Within r²SCAN, the (10-10) surface of Ti6CuTe2 [P-62m] (12.2 Å film) is found to have a density of states within about 0.2 eV of the Fermi level of 1.350 states/eV per atom.